HSE06 hybrid DFT gives Ti₂O₃F₂ (space group C2) a computed smallest valence-to-conduction band separation at the same k-point of 4.29 eV.
r2SCAN meta-GGA predicts that ScCrBC (space group P6₃mc) has a ρ of 4.58 g/cm3, a decomposition energy ΔE_d (compound minus competing phases) of 98 meV/atom, a cohesive energy per atom of 5.79 eV atom⁻¹ and a DOS at E_F of 0.28 per eV per atom.
r2SCAN meta-GGA predicts that Zr₄MoGe₃ (space group P3̄1m) (spin-orbit: if heavy) has an electrical resistivity due to phonon scattering at room temperature in the direction of highest conductivity (r²SCAN plus any spin-orbit coupling correction) of 70.59 micro-ohm cm, a resistivity anisotropy ρ_max/ρ_min (r2SCAN, with any spin-orbit correction) of 1.96, a phonon-limited resistivity at 77 K from the Ziman formula (r2SCAN, including any spin-orbit correction) of 15.79 micro-ohm cm, a phonon-limited TCR at room temperature (r2SCAN, including any SOC correction) of 0.364 % per K, an electron transport relaxation time τ_tr at room temperature (Drude model, r2SCAN, incl. any SOC correction) of 10.5 fs and an unscreened plasma frequency (r2SCAN, spin-orbit corrected where applicable) of 2.11 eV.
r²SCAN+U predicts that AgNiVO₄ (201) (space group Pnma) has a γ_surf of 0.84 J m-2.
Boltzmann equation in PET-MAD, on a structure that the potential relaxed and DFT didn't predicts that Ag₂ZnGeSe₄ (space group I4̄) (temperature: 300) has a mean lattice thermal conductivity κ_L at room temperature (BTE, machine learning potential) of 0.61 W/(m K), a MLIP-BTE lattice thermal conductivity κ_L in the best-conducting direction at room temperature of 0.64 W/(m K), a lowest principal lattice thermal conductivity (LTC) at room temperature from a phonon BTE calculation with a machine learning potential (MLP) of 0.54 W/(m K), a κ_L anisotropy (max/min) at room temperature from the phonon BTE with an ML potential of 1.18, an average isotopically pure lattice thermal conductivity at room temperature (BTE, machine-learning potential) of 0.61 W/(m K) and an avg. phonon linewidth/frequency (300 K, BTE, ML potential) of 6.12 %.
r2SCAN meta-GGA gives Li₄LuSc₃C₂O₄ (space group C2/m) a computed smallest valence-to-conduction band separation at the same k-point of 0.84 eV.
r²SCAN+rVV10 predicts that In3AlAs4 (space group P-43m) (temperature: 300) has a LTC in the direction of easiest heat flow at room temperature from the phonon Boltzmann equation at the r2SCAN level of 16.81 W/(m K), a Tr(κ_L)/3 of the isotopically pure material at room temperature (BTE, r2SCAN functional) of 16.83 W/(m K), a 4-phonon to total scattering rate ratio for heat-carrying modes (phonon BTE, r2SCAN, 300 K) of 15.0 %, a cutoff MFP giving half of the total lattice thermal conductivity at room temperature by the BTE with the r2SCAN meta-GGA of 263.9 nm, a κ_L along a at room temperature (BTE, r2SCAN) of 16.81 W/(m K) and a κ_L along b at room temperature (r2SCAN, phonon BTE) of 16.81 W/(m K).
r²SCAN+rVV10 predicts that MoNCl (0001) (space group R3m) has a γ_surf of 0.29 J m-2.
r²SCAN+rVV10 gives the (010) surface of Li2MgGe3 (space group Cmcm) a WF of 3.83 eV.
r²SCAN+rVV10 predicts that the (101) surface of Sn2Se3 (space group Pnma) has a γ_surf of 0.27 J m-2.
r2SCAN meta-GGA predicts that ordered In₀.₂₅Ga₀.₇₅N (space group P4̄3m) has a ΔH_f of -0.45 eV atom⁻¹.
r²SCAN+rVV10 predicts that Hf₂ReH (013) (space group Immm) (remark: perhaps lowered by a distortion) has a γ_surf of 1.97 J m-2.
r2SCAN meta-GGA gives Cr₃N₂ (space group I4/mmm) a bulk modulus B_0 of 187 GPa.
r2SCAN meta-GGA gives TiTa₂O₆ (100) (space group P4₂/mnm) a γ_surf of 1.05 J m-2.
HSE06, on the structure from r²SCAN+U gives CaGdTiMoO₆ (space group P2₁) an electronic contribution to the dielectric constant of 5.64.
r²SCAN+rVV10 predicts that HgIn₂Se₂ (space group R3̄m) has a volume per atom of 30.9 Å³ per atom.
r²SCAN+rVV10 gives TaAu₂ (213̄0) (space group P6/mmm) a γ_surf of 2.20 J m-2.
r²SCAN0 gives CaLu₂O₄ (space group Fd3̄m) a ΔH_f of -3.67 eV atom⁻¹.
r2SCAN meta-GGA gives Ni₁₀Ge₂AsO₁₆ (space group R3̄m) a magnetization M of 0.26 Bohr magnetons per atom.
r2SCAN meta-GGA predicts that HfTiN (space group Cmmm) has a volume per atom of 13.8 Å³ per atom.
r2SCAN meta-GGA gives Cr₂BeSi₃ (0001) (space group P3₁12) a γ_surf of 1.73 J m-2.
G0W0 from r²SCAN (with r²SCAN's spin-orbit coupling added) predicts that K₂SnSi₃O₉·H₂O (space group P2₁2₁2₁) has a computed spin-orbit-corrected G0W0 minimum direct gap of 7.61 eV and a computed E_g,dir − E_g (G0W0+SOC) of 0.00 eV.
Boltzmann equation in r²SCAN gives ZnAl₂GeN₄ (space group Pmn2₁) (temperature: 300) a directionally averaged lattice thermal conductivity κ_L at room temperature from the r2SCAN phonon BTE of 72.84 W/(m K), a r2SCAN phonon thermal conductivity κ_ph in the direction of poorest heat conduction at room temperature of 63.6 W/(m K), a κ_L anisotropy (max/min) at room temperature from the r²SCAN phonon BTE of 1.22, an average phonon broadening relative to mode frequency at room temperature from the BTE with the r2SCAN functional of 0.43 % and a Wigner coherence term as a fraction of the total lattice thermal conductivity at room temperature (r2SCAN, Boltzmann transport) of 0.21 %.
r²SCAN+rVV10 predicts that CaPb₄Te₅ (space group I4/m) has a ρ of 7.39 g/cm3, a decomposition energy ΔE_d (compound minus competing phases) of 9 meV/atom and a cohesive energy per atom of 3.48 eV atom⁻¹.
r2SCAN meta-GGA predicts that NdAc₃Be₄O₁₀ (space group P1) has an ε_s of 30.7.
r2SCAN meta-GGA predicts that Hf₂ReCu (space group Fm3̄m) has a ΔH_f of -0.30 eV atom⁻¹.
HSE06 hybrid DFT predicts that Nb2O5 (space group C2/m) has a BTE-calculated κ_latt in the direction of easiest heat flow at room temperature (DFT-HSE06) of 4.23 W/(m K).
r2SCAN meta-GGA predicts that zinc germanium phosphide (ZnGeP₂) (space group Pna2₁) (temperature: 300) has a lattice thermal conductivity along the c axis at room temperature (BTE, r2SCAN) of 38.57 W/(m K) and a r2SCAN isotope effect P = (κ_pure − κ_nat)/κ_nat on the lattice thermal conductivity at room temperature of 7.6 %. As measured, ZnGeP2 (chalcopyrite, I-42d) has a thermal conductivity of 36 W/(m K) (single crystal, along c).
r²SCAN+rVV10 gives WNF (space group P63mc) a volume per atom of 12.1 Å³ per atom.
r2SCAN meta-GGA predicts that Nd₂Zn₅Ge₃ (space group P4mm) has an elastic shear modulus of 33 GPa and a Young's modulus of 88 GPa.
r2SCAN meta-GGA gives RhCu₃Be₄ (space group Im3̄m) an elastic shear modulus of 76 GPa and a Young's modulus of 198 GPa.
r2SCAN meta-GGA gives CoAl(BO₃)₂ (space group P2/c) a Debye average elastic wave velocity (v_m) of 6.62 km s⁻¹, a longitudinal sound velocity along the fastest direction of 11.41 km s⁻¹, a min. single-crystal sound speed (all directions) of 5.21 km s⁻¹, a polycrystalline specific acoustic impedance ρv_L of 43.6 MRayl and a κ_min (Cahill, 300 K) of 1.84 W/(m K).